Simulation summary

Task: estimate the PBE result for a 2D sheet of ClIn₂N.
Answer: ionization potential (IP) 5.6 eV